DFT results

crystal	symmetry	theory	result
Pd6MgY5	Immm, No. 71	r²SCAN	CIELAB lightness 77; a* coordinate in CIELAB color space 8; colour coordinate b* 21; C* (CIELAB color) 23
BeZnI4	I222, No. 23	r2SCAN+rVV10	per-atom electron population of the occupied Zn(3d) states 10; occupied Zn 3d band center relative to the valence band maximum -6.20 eV; per-atom electron population of the occupied I(5p) states 5.3; occupied I 5p band center relative to the valence band maximum -1.61 eV
HfSr4P4	P-43n, No. 218	r2SCAN with spin–orbit coupling	valence-band spin splitting 0.00 meV; conduction-electron spin splitting 0.00 meV
SrAu4GaAl8	P4mm	r²SCAN	interband part of Im ε(ω) at a photon energy of 3 eV 17; interband part of Im ε(ω) at a photon energy of 5 eV 5.9
CaAgLiBr4	Imma, No. 74	r2SCAN+rVV10	computed smallest valence-to-conduction band separation at the same k-point 3.46 eV
PaCe2Sr3N6	C2/m, No. 12	r²SCAN	maximum ρλ over the transport axes 105 ×10⁻¹⁶ Ω m²; spin polarization of the current 96 %
TiTa6Ru2	C2/m	r²SCAN	reflectivity (450 nm) 58 %; reflectivity (550 nm) 60 %; reflectivity (633 nm) 59 %; reflectivity (650 nm) 59 %
NpMnBa2S5	Cmc2_1, No. 36	r2SCAN+rVV10	electron effective mass for density of states calculations 11 m0; effective conduction band density of states (300 K) 9e+20 cm^-3; E(next same-spin CB) − E(lowest CB) 0.00 eV; effective hole mass 5.0 m0; valence band DOS mass 5.2 m0; effective density of states in the valence band at room temperature 3e+20 cm^-3
ZnSrAsI	R-3m, No. 166	r2SCAN+rVV10 shifted to the HSE06 gap	computed absorption onset relative to the band gap 0.75 eV; energy at which direct absorption first reaches 10 per micrometre 2.62 eV; direct optical absorption coefficient α at λ = 589 nm 4.7 per μm; ideal PCE at 0.5 μm absorber thickness (direct transitions only) 15.6 %
orthorhombic perovskite VCaO3	-	GW (G0W0@HSE06)	computed smallest valence-to-conduction band separation at the same k-point 1.78 eV; computed SOC-corrected band gap 1.70 eV; quasiparticle residue at the top of the valence band 0.73; Z(CBM) 0.74
PdLi2Rb3F9	P-3m1, No. 164	r²SCAN	in-plane electron effective mass m*ab 4.2 m0; electron effective mass me* along the c direction 37 m0
La2Ir2Si2B	C2/m	r²SCAN	⟨V_Bader⟩(La) 21.8 Å³; ⟨V_Bader⟩(Ir) 24.1 Å³; ⟨V_Bader⟩(Si) 17.5 Å³; ⟨V_Bader⟩(B) 10.2 Å³
NaTlAg2Te2	P-3m1	r2SCAN+rVV10	main component Vzz of the EFG tensor at Ag 13.0 ×10²¹ V/m²; electric field gradient asymmetry η at the silver nucleus 0.00; main component Vzz of the EFG tensor at Te -19.9 ×10²¹ V/m²; electric field gradient asymmetry η at the tellurium nucleus 0.00
Ga3Ca3Si2	Cmcm, No. 63	r²SCAN	N(EF) 0.31 per eV per atom
ZnMoVTi	P4mm, No. 99	r²SCAN	CIELAB lightness 81; a* coordinate in CIELAB color space 1; colour coordinate b* 1; C* (CIELAB color) 2
C4H11BBrF4N	P2_1/m, No. 11	r2SCAN+rVV10 shifted to the HSE06 gap	long-wavelength refractive index 1.54; high-frequency dielectric constant 2.36; 589 nm refractive index 1.55; Δn(λ → ∞) 0.081; birefringence at 589 nm 0.086; Abbe number Vd 74
TiK5Cl8	Cmmm, No. 65	HSE	computed band gap 2.91 eV
NiMg2LaSr	P4/mmm, No. 123	r²SCAN	mean atoms-in-molecules (AIM) charge on Sr 1.06 e; mean atoms-in-molecules (AIM) charge on La 0.72 e; mean atoms-in-molecules (AIM) charge on Mg 0.67 e; mean atoms-in-molecules (AIM) charge on Ni -3.13 e
NpLaO2Cl2	P4mm, No. 99	r2SCAN shifted to the HSE06 gap	RI at 589 nm (polarization ⊥ c) 2.11; refractive index nc at 589 nm 2.03
Ru3Nb3Ta2	R3m, No. 160	r²SCAN	⟨V_Bader⟩(Ta) 14.7 Å³; ⟨V_Bader⟩(Nb) 14.4 Å³; ⟨V_Bader⟩(Ru) 18.9 Å³
Tm6BiO12	R-3	r²SCAN	V/N 13.2 Å³/atom
Pb2BrCl3	P3m1, No. 156	r2SCAN+rVV10	⟨V_Bader⟩(Pb) 24.9 Å³; ⟨V_Bader⟩(Br) 39.2 Å³; ⟨V_Bader⟩(Cl) 33.0 Å³
Al2Zn3Zr3	Cmcm, No. 63	r²SCAN	bare intraband plasma frequency ħω_p 2.40 eV; minimum unscreened plasma energy over polarizations 2.11 eV; lowest plasmon energy 15.23 eV; quasi-static Q_LSPR (−ε1/ε2) at 633 nm 0.13; αs (opaque sample) 45 %; light transmittance τv of a 10 nm layer 31 %
LaCoRhGa2	P21/m	r²SCAN	plasma frequency 2.40 eV; rms band velocity at the Fermi level 2.62 ×10⁵ m/s; bulk resistivity × electron mean free path 24.6 ×10⁻¹⁶ Ω m²; minimum plasma frequency 1.85 eV; largest principal plasma frequency 2.78 eV; resistivity–mean free path product along the best axis 17.6 ×10⁻¹⁶ Ω m²